First-principles data

Formula, Space group, Functional, Result
Ba4 Bi1 O1 Sb1, I4mm, r²SCAN+rVV10, Ba 5p electron count per atom (filled states) 5.9; mean energy of the filled barium 5p states measured from the valence band edge -13.45 eV; Bi 6s electron count per atom (filled states) 1.8; mean energy of the filled bismuth 6s states measured from the valence band edge -9.48 eV; Bi 6p electron count per atom (filled states) 4.8; mean energy of the filled bismuth 6p states measured from the valence band edge -0.97 eV
Ag2 Br3 Cl1 Hg1, Cm, r²SCAN+rVV10, Cl 3p electron count per atom (filled states) 5.6; mean energy of the filled chlorine 3p states measured from the valence band edge -2.84 eV
BaMgPt intermetallic, Pnma, DFT-r2SCAN, Ba 5p electron count per atom (filled states) 6.0; centre of gravity of the occupied Ba 5p states with respect to the Fermi energy -13.82 eV; Pt 5d electron count per atom (filled states) 9.5; centre of gravity of the occupied Pt 5d states with respect to the Fermi energy -2.92 eV
Ba2Rh3IrGe4, P-4m2, DFT-r2SCAN, Ge 4s electron count per atom (filled states) 1.6; centre of gravity of the occupied Ge 4s states with respect to the Fermi energy -8.99 eV; Ge 4p electron count per atom (filled states) 3.0; centre of gravity of the occupied Ge 4p states with respect to the Fermi energy -3.37 eV
Yb2CdPb intermetallic, Fm-3m, DFT-r2SCAN, Yb 5d electron count per atom (filled states) 1.8; centre of gravity of the occupied Yb 5d states with respect to the Fermi energy -3.05 eV; Yb 4f electron count per atom (filled states) 13.8; centre of gravity of the occupied Yb 4f states with respect to the Fermi energy -0.46 eV; Cd 4d electron count per atom (filled states) 9.9; centre of gravity of the occupied Cd 4d states with respect to the Fermi energy -9.42 eV
Rb3K3MgCl8 (rubidium potassium magnesium chloride), R-3m, r²SCAN+rVV10, Rb 4p electron count per atom (filled states) 6.0; mean energy of the filled rubidium 4p states measured from the valence band edge -8.33 eV; K 3p electron count per atom (filled states) 6.0; mean energy of the filled potassium 3p states measured from the valence band edge -10.94 eV; Cl 3p electron count per atom (filled states) 5.8; mean energy of the filled chlorine 3p states measured from the valence band edge -0.64 eV
Co1 Ge1 O6 Tl2, R3, r²SCAN+U, Tl 6s electron count per atom (filled states) 0.8; mean energy of the filled thallium 6s states measured from the valence band edge -5.83 eV; Tl 6p electron count per atom (filled states) 0.7; mean energy of the filled thallium 6p states measured from the valence band edge -3.64 eV; Co 3d electron count per atom (filled states) 7.2; mean energy of the filled cobalt 3d states measured from the valence band edge -2.47 eV
TlZnSnBr5, C2/c, r²SCAN+rVV10, Tl 6s electron count per atom (filled states) 2.0; mean energy of the filled thallium 6s states measured from the valence band edge -4.12 eV; Tl 6p electron count per atom (filled states) 0.8; Zn 3d electron count per atom (filled states) 10; mean energy of the filled zinc 3d states measured from the valence band edge -6.58 eV; Sn 5s electron count per atom (filled states) 2.0
Y4MnS7 (yttrium manganese sulfide), Cm, DFT-r2SCAN, Y 4d electron count per atom (filled states) 1.7; Mn 3d electron count per atom (filled states) 5.3; mean energy of the filled manganese 3d states measured from the valence band edge -2.49 eV; S 3p electron count per atom (filled states) 4.8; mean energy of the filled sulfur 3p states measured from the valence band edge -2.49 eV
Sc2NiRhAl4 intermetallic, Amm2, DFT-r2SCAN, Al 3p electron count per atom (filled states) 2.4; centre of gravity of the occupied Al 3p states with respect to the Fermi energy -3.07 eV
SrPdF5 (strontium palladium fluoride), C2/c, DFT-r2SCAN, Pd 4d electron count per atom (filled states) 7.9; mean energy of the filled palladium 4d states measured from the valence band edge -3.07 eV; F 2p electron count per atom (filled states) 5.6; mean energy of the filled fluorine 2p states measured from the valence band edge -3.97 eV
TiIrPtZn intermetallic, F-43m, DFT-r2SCAN, Zn 3d electron count per atom (filled states) 10; centre of gravity of the occupied Zn 3d states with respect to the Fermi energy -7.73 eV
Sr2CoCuP2 (strontium cobalt copper phosphide), P-6m2, DFT-r2SCAN, Co 3d electron count per atom (filled states) 7.9; centre of gravity of the occupied Co 3d states with respect to the Fermi energy -2.45 eV; Cu 3d electron count per atom (filled states) 9.8; centre of gravity of the occupied Cu 3d states with respect to the Fermi energy -3.42 eV; P 3p electron count per atom (filled states) 4.6; centre of gravity of the occupied P 3p states with respect to the Fermi energy -3.34 eV
As1 B1 O5 Ra1, P3121, DFT-r2SCAN, O 2p electron count per atom (filled states) 5.0; mean energy of the filled oxygen 2p states measured from the valence band edge -2.67 eV
Ta2MnRu3 intermetallic, P4/mmm, DFT-r2SCAN, Ta 5d electron count per atom (filled states) 3.7; centre of gravity of the occupied Ta 5d states with respect to the Fermi energy -3.68 eV; Mn 3d electron count per atom (filled states) 5.5; centre of gravity of the occupied Mn 3d states with respect to the Fermi energy -2.83 eV; Ru 4d electron count per atom (filled states) 7.4; centre of gravity of the occupied Ru 4d states with respect to the Fermi energy -3.20 eV
Ti6IrPd intermetallic, I4/mmm, DFT-r2SCAN, Ti 3d electron count per atom (filled states) 2.9; centre of gravity of the occupied Ti 3d states with respect to the Fermi energy -1.33 eV; Ir 5d electron count per atom (filled states) 8.0; centre of gravity of the occupied Ir 5d states with respect to the Fermi energy -3.46 eV; Pd 4d electron count per atom (filled states) 9.2; centre of gravity of the occupied Pd 4d states with respect to the Fermi energy -4.15 eV